Relaxed structures from a DFT study of CO adsorbed on GaN(10-10), with one NH2 on each top Ga and one H on each top N

They can include metastable forms and reference structures, such as a clean host or a free molecule. Learned potentials proposed many of the starting structures, and made any amorphous part.

A slab (CGa48H36N60O), relaxed in r2SCAN+rVV10 with the first 72 atoms held:
146
Lattice="10.8451 0 0 -4.9375 9.0948 0 0 0 31" pbc="T T F"
H 2.153 0.94 5
H 4.947 2.454 5.001
H 7.739 3.969 5
H -0.313 5.485 5.001
H 2.476 7.003 5
H 5.271 8.517 5.001
H 4.32 0.944 5.148
H 7.113 2.458 5.148
H -0.94 3.975 5.149
H 1.854 5.49 5.149
H 4.644 7.007 5.148
H -3.407 8.523 5.148
N 1.445 0.383 5.471
N 4.237 1.899 5.471
N 7.03 3.414 5.471
N -1.023 4.93 5.472
N 1.769 6.446 5.472
N 4.561 7.962 5.471
H 8.385 1.216 6.479
H 0.332 2.733 6.479
H 3.125 4.248 6.479
H 5.918 5.764 6.479
H -2.135 7.279 6.479
H 0.656 8.796 6.479
Ga 1.394 0.711 7.309
Ga 4.186 2.227 7.309
Ga 6.979 3.743 7.309
Ga -1.074 5.258 7.309
Ga 1.718 6.775 7.31
Ga 4.51 8.29 7.309
N 8.537 0.934 7.448
N 0.484 2.45 7.448
N 3.276 3.966 7.448
N 6.068 5.481 7.448
N -1.985 6.997 7.448
N 0.807 8.513 7.448
Ga 6.809 0.778 8.312
N 3.084 0.95 8.274
Ga -1.244 2.294 8.312
N 5.876 2.466 8.274
Ga 1.548 3.81 8.312
N 8.668 3.982 8.274
Ga 4.341 5.326 8.312
N 0.615 5.498 8.275
Ga -3.712 6.841 8.312
N 3.407 7.013 8.274
Ga -0.92 8.357 8.312
N 6.199 8.529 8.274
N 7.122 0.198 10.128
Ga 2.789 1.514 10.105
N -0.93 1.714 10.127
Ga 5.582 3.03 10.106
N 1.862 3.23 10.127
Ga 8.374 4.546 10.106
N 4.654 4.745 10.127
Ga 0.321 6.062 10.106
N -3.399 6.261 10.127
Ga 3.113 7.577 10.106
N -0.607 7.777 10.128
Ga 5.905 9.093 10.105
Ga 5.421 0.001 11.048
N 1.697 0.198 11.031
Ga 8.213 1.517 11.047
N 4.489 1.714 11.031
Ga 0.16 3.033 11.048
N 7.282 3.229 11.032
Ga 2.952 4.549 11.048
N -0.771 4.745 11.031
Ga 5.745 6.064 11.048
N 2.021 6.261 11.031
Ga -2.309 7.58 11.048
N 4.813 7.777 11.031
Ga 1.394 0.759 12.863
N 8.516 0.955 12.876
Ga 4.187 2.275 12.863
N 0.463 2.47 12.876
Ga 6.979 3.791 12.863
N 3.256 3.987 12.877
Ga -1.074 5.307 12.863
N 6.048 5.502 12.877
Ga 1.718 6.822 12.864
N -2.006 7.018 12.877
Ga 4.51 8.338 12.864
N 0.787 8.533 12.876
Ga 6.816 0.755 13.799
N 3.096 0.955 13.784
Ga 9.608 2.272 13.798
N 5.889 2.471 13.784
Ga 1.555 3.788 13.798
N -2.164 3.987 13.785
Ga 4.347 5.305 13.799
N 0.628 5.503 13.786
Ga 7.139 6.82 13.799
N 3.419 7.019 13.786
Ga -0.913 8.335 13.798
N -4.633 8.535 13.786
Ga -0.009 0.016 15.605
N 7.112 0.193 15.628
Ga 2.783 1.533 15.601
N 9.905 1.709 15.626
Ga 5.575 3.051 15.601
N 1.85 3.225 15.624
Ga -2.478 4.567 15.603
N 4.645 4.743 15.626
Ga 0.315 6.081 15.606
N 7.436 6.259 15.627
Ga 3.108 7.595 15.606
N -0.616 7.773 15.627
N 1.718 0.174 16.483
N 4.509 1.692 16.479
N 7.301 3.207 16.479
N -0.752 4.721 16.483
N 2.041 6.234 16.485
N 4.833 7.752 16.485
Ga 8.219 1.482 16.584
Ga 0.166 2.994 16.587
Ga 2.959 4.506 16.587
Ga 5.75 6.025 16.592
Ga -2.302 7.542 16.589
Ga 0.487 9.061 16.585
H 1.539 0.546 17.422
H 4.329 2.065 17.417
H 7.123 3.576 17.419
H -0.93 5.09 17.423
H 1.882 6.588 17.433
H 4.646 8.118 17.424
N 8.505 0.824 18.33
N 0.472 2.334 18.329
N 3.275 3.835 18.322
N 6.072 5.364 18.331
N -1.988 6.886 18.332
N 0.778 8.439 18.347
H 7.744 0.191 18.569
H -0.24 1.651 18.581
H 2.56 3.153 18.572
H 5.35 4.692 18.585
H -2.696 6.197 18.58
H 0.088 7.726 18.582
H 3.253 4.553 19.038
H 5.628 0.066 19.056
H 8.517 1.539 19.051
H 0.458 3.042 19.055
H 6.055 6.079 19.051
H -2.015 7.597 19.056
C 3.095 7.009 19.87
O 3 7.509 20.876

A slab (CGa48H36N60O), relaxed in r2SCAN+rVV10 with the first 72 atoms held:
146
Lattice="10.8451 0 0 -4.9375 9.0948 0 0 0 31" pbc="T T F"
H 2.153 0.94 5
H 4.947 2.454 5.001
H 7.739 3.969 5
H -0.313 5.485 5.001
H 2.476 7.003 5
H 5.271 8.517 5.001
H 4.32 0.944 5.148
H 7.113 2.458 5.148
H -0.94 3.975 5.149
H 1.854 5.49 5.149
H 4.644 7.007 5.148
H -3.407 8.523 5.148
N 1.445 0.383 5.471
N 4.237 1.899 5.471
N 7.03 3.414 5.471
N -1.023 4.93 5.472
N 1.769 6.446 5.472
N 4.561 7.962 5.471
H 8.385 1.216 6.479
H 0.332 2.733 6.479
H 3.125 4.248 6.479
H 5.918 5.764 6.479
H -2.135 7.279 6.479
H 0.656 8.796 6.479
Ga 1.394 0.711 7.309
Ga 4.186 2.227 7.309
Ga 6.979 3.743 7.309
Ga -1.074 5.258 7.309
Ga 1.718 6.775 7.31
Ga 4.51 8.29 7.309
N 8.537 0.934 7.448
N 0.484 2.45 7.448
N 3.276 3.966 7.448
N 6.068 5.481 7.448
N -1.985 6.997 7.448
N 0.807 8.513 7.448
Ga 6.809 0.778 8.312
N 3.084 0.95 8.274
Ga -1.244 2.294 8.312
N 5.876 2.466 8.274
Ga 1.548 3.81 8.312
N 8.668 3.982 8.274
Ga 4.341 5.326 8.312
N 0.615 5.498 8.275
Ga -3.712 6.841 8.312
N 3.407 7.013 8.274
Ga -0.92 8.357 8.312
N 6.199 8.529 8.274
N 7.122 0.198 10.128
Ga 2.789 1.514 10.105
N -0.93 1.714 10.127
Ga 5.582 3.03 10.106
N 1.862 3.23 10.127
Ga 8.374 4.546 10.106
N 4.654 4.745 10.127
Ga 0.321 6.062 10.106
N -3.399 6.261 10.127
Ga 3.113 7.577 10.106
N -0.607 7.777 10.128
Ga 5.905 9.093 10.105
Ga 5.421 0.001 11.048
N 1.697 0.198 11.031
Ga 8.213 1.517 11.047
N 4.489 1.714 11.031
Ga 0.16 3.033 11.048
N 7.282 3.229 11.032
Ga 2.952 4.549 11.048
N -0.771 4.745 11.031
Ga 5.745 6.064 11.048
N 2.021 6.261 11.031
Ga -2.309 7.58 11.048
N 4.813 7.777 11.031
Ga 1.395 0.759 12.863
N 8.516 0.955 12.876
Ga 4.187 2.275 12.863
N 0.464 2.471 12.876
Ga 6.979 3.791 12.864
N 3.256 3.986 12.877
Ga -1.074 5.306 12.864
N 6.048 5.502 12.877
Ga 1.718 6.822 12.863
N -2.006 7.018 12.877
Ga 4.51 8.338 12.863
N 0.787 8.533 12.876
Ga 6.816 0.757 13.798
N 3.097 0.956 13.785
Ga 9.608 2.273 13.799
N 5.888 2.472 13.787
Ga 1.555 3.788 13.799
N -2.165 3.988 13.787
Ga 4.348 5.303 13.799
N 0.627 5.503 13.786
Ga 7.139 6.819 13.799
N 3.42 7.018 13.784
Ga -0.913 8.335 13.798
N -4.633 8.534 13.784
Ga -0.009 0.02 15.601
N 7.111 0.193 15.624
Ga 2.783 1.536 15.602
N 9.905 1.712 15.626
Ga 5.576 3.049 15.606
N 1.852 3.228 15.627
Ga -2.477 4.563 15.607
N 4.645 4.742 15.627
Ga 0.315 6.079 15.605
N 7.436 6.256 15.628
Ga 3.106 7.597 15.602
N -0.616 7.772 15.626
N 1.716 0.176 16.478
N 4.509 1.689 16.483
N 7.302 3.203 16.485
N -0.751 4.721 16.485
N 2.042 6.237 16.483
N 4.832 7.755 16.479
Ga 8.22 1.474 16.587
Ga 0.166 2.994 16.591
Ga 2.959 4.51 16.59
Ga 5.748 6.03 16.586
Ga -2.303 7.546 16.584
Ga 0.489 9.057 16.587
H 1.538 0.545 17.419
H 4.33 2.058 17.423
H 7.143 3.557 17.432
H -0.939 5.086 17.425
H 1.863 6.609 17.422
H 4.653 8.129 17.417
N 8.536 0.803 18.322
N 0.488 2.333 18.33
N 3.274 3.855 18.332
N 6.039 5.407 18.347
N -2.016 6.891 18.331
N 0.796 8.397 18.329
H 7.821 0.122 18.573
H -0.233 1.66 18.584
H 2.565 3.167 18.581
H 5.349 4.695 18.582
H -2.777 6.257 18.571
H 0.083 7.715 18.582
H 8.517 1.52 19.038
H -2.006 7.607 19.05
H 5.72 0.01 19.055
H 0.469 3.048 19.05
H 3.246 4.566 19.056
H 5.953 6.128 19.058
C 8.347 3.987 19.868
O 8.23 4.477 20.877
